According to MS-B86bl, Sc4STe5 (C2/m) (remark: doubtful: it includes the strain energy of another functional's geometry) has an energy of formation of -1.3 eV/atom.
According to TM, a neutral arsenic vacancy defect (VAs) in In₇P₂As₂Sb₃ (I4̄m2, No. 119) (28-atom supercell) has a calculated gap between filled and empty levels of 0.000 eV.
According to r²SCAN, Ir₄Sc₅Mg (P4/mmm, No. 123) has a volume of 18 Å³/atom.
At the r²SCAN level, the (010) surface plane of PbCsAs (R3m, No. 160) (10.9 Å thin film) shows a surface energy of 0.3 J/m2.
At the r²SCAN level, an antimony substitutional on tin (SbSn) (next to 3 Ni and 3 Pd) in Sn₂NiAuPd (P3m1, No. 156) (sublattice concentration 1/12) shows a density of states within about 0.4 eV of the Fermi level of 0.363 states/eV per atom.
At the PBEsol level, a neutral selenium vacancy defect (VSe) (site 2 of 2) in Y₄CNSe₂ (P2/m, No. 10) (32-atom supercell) shows a density of states within about 0.4 eV of the Fermi level of 0.324 states/eV per atom.
At the r²SCAN level, a neutral titanium-on-aluminum antisite defect (TiAl) in AlTi₃CN MAX phase (P3̄m1, No. 164) (48-atom supercell) shows a mean outward shift of the defect site's first shell of neighbours of 0.013 Å and a largest shift of a host atom of 0.043 Å.
At the PBEsol level, AgY₄ (I4/mmm, No. 139) shows a density of states within about 0.2 eV of the Fermi level of 1.425 states/eV per atom, a shear modulus (Hill average) of 27.03 GPa, a Young's modulus (Hill average) of 68.32 GPa, an elastic constant C11 of 86.11 GPa, an elastic constant C12 of 21.60 GPa and an elastic constant C13 of 38.03 GPa.
According to HSE06, the (101̄1) surface plane of yttrium(III) selenide (R3̄c, No. 167) (11.7 Å thin film) has an electron affinity of 3.3 eV.
According to HSE06, the (110) surface plane of Pd₂PtFe₃ (Pmmm, No. 47) (4.3 Å thin film) has a work function of 4.7 eV.
At the HSE06 level, a (001) film of Ni4Au2Si7 (about 8 Å thick) shows a density of states within about 0.2 eV of the Fermi level of 0.349 states/eV per atom.
According to HSE06, the (112̄0) surface plane of Sn₂Ge₃Se₂Te₃ (R3m, No. 160) (6.3 Å thin film) has an electron affinity of 4.1 eV.
At the PBEsol level, Ba2Cu2O3 (C2/m) shows an elastic Debye temperature of 226.8 K.
According to HSEsol, MoWTi₂C₃ (P1, No. 1) has a density of states within about 0.4 eV of the Fermi level of 0.283 states/eV per atom.
According to mBEEF, the (100) surface plane of CoPTe (Pca2₁, No. 29) (8.7 Å thin film) (remark: doubtful: it includes the strain energy of another functional's geometry) has a surface energy of 0.8 J/m2.
At the r²SCAN level, CsRb3Na2As2 (P3m1) shows a mean electron mass of 0.15 m_e.
According to LDA, a neutral indium vacancy defect (VIn) (site 1 of 3) in In₆P₅As (C2, No. 5) (36-atom cell, μi = μi(pure element)) (remark: doubtful) has a defect formation energy of 4.1 eV.
According to r²SCAN, a neutral Co vacancy in V4Fe3Co (P4/mmm) (32-atom cell) (remark: doubtful) has a density of states within about 0.4 eV of the Fermi level of 0.932 states/eV per atom, a spin polarisation near the Fermi level of 33.14 %, a net spin moment of the cell of 16.12 μB and a largest spin moment on one atom of 2.385 μB.
According to PET-OMat-S (machine-learned potential), CdZnLi₈N₄ (P2/m, No. 10) has an energy of formation of -0.4 eV/atom.
According to PBEsol, a zirconium substitutional on tantalum (ZrTa) in Co₉MoWTa (R3m, No. 160) (sublattice concentration 1/4) has a density of states within about 0.4 eV of the Fermi level of 0.939 states/eV per atom.
At the PBEsol level, a neutral Ni-on-Br antisite in FrNiBr3 (P63/mmc) (30-atom cell, from the pure elements) shows a defect formation energy of 4.3 eV.
According to HSE06, the (101̄1) surface plane of Ag₂SrLi₂P₂ (R3̄m, No. 166) (11.0 Å thin film) has an ionization energy of 3.7 eV.
At the PBEsol level, a lithium substitutional on palladium (LiPd) (13-fold site) in Pd₃Ge (I4/mcm, No. 140) (sublattice concentration 1/24) shows a substitution energy of -0.3 eV.
At the r²SCAN level, Au2O3 (Fdd2) shows a hole mass (harmonic mean over directions) of 2.116 m_e.